| compound | space group | case | theory | remark | result |
|---|---|---|---|---|---|
| BaMg2InGa | I4mm | neutral Ba-on-Mg antisite, 25-atom cell | MS-PBEl | - | density of electronic states g(E) within roughly 0.4 eV on either side of the Fermi level 0.517 states/eV per atom |
| Ta3Ge2 | P4/mbm, no. 127 | (100) slab, 6.8 Å thick film | r2SCAN+SOC | - | vacuum work function 4.5 eV |
| spinel nickel orthogermanate | - | P_{O}, site fraction 1/32 | LDA | doubtful: it includes the strain energy of another functional's geometry | energy of substitution 4.2 eV |
| AuLa | - | film, in (001) orientation,, thickness ≈ 9 Å, Cu substituted for the outermost Au | PBEsol | - | vacuum work function 2.7 eV |
| Sn2Si3 | Cm | neutral Sn vacancy (site 1 of 4), 30-atom cell | PBEsol | doubtful: a label or description may not fit the structure that was computed | density of electronic states g(E) within roughly 0.4 eV on either side of the Fermi level 0.162 states/eV per atom |
| SnMgO2 | Ama2, no. 40 | (100) slab, 14.5 Å thick film | optB86b-vdW | - | electron affinity 2.6 eV |
| VZr2N2 | C2/m, no. 12 | (100) slab, 9.0 Å thick film | r2SCAN | - | computed VBM–CBM gap 0.0 eV |
| FeHf6As2 | P-62m, no. 189 | - | mBEEF | - | heat of formation -0.6 eV/atom |
| Y3PdAl5 | P-62m | - | PBEsol | - | cell volume per atom 20 Å3/atom |
| In2S2Se | - | Sb substituting for Se in a sheet, 11.1% Sb | HISS | doubtful | total magnetization of the cell 1 μ_B |
| β-molybdenum digermanide | I4/mmm, no. 139 | Mn_{Ge}, doped with 25% manganese | HSE06 | - | density of electronic states g(E) within roughly 0.4 eV on either side of the Fermi level 0.397 states/eV per atom; degree of spin polarisation around EF 54.69 %; total magnetization of the cell 3.198 μ_B; largest local spin magnetic moment μ_spin 4.160 μ_B |
| Ti3SnC | Cmcm | neutral Sn-on-C antisite, 30-atom cell | r2SCAN | doubtful: the average over energy may be far from the value at the Fermi level itself, and can even change the other way | density of electronic states g(E) within roughly 0.4 eV on either side of the Fermi level 0.644 states/eV per atom |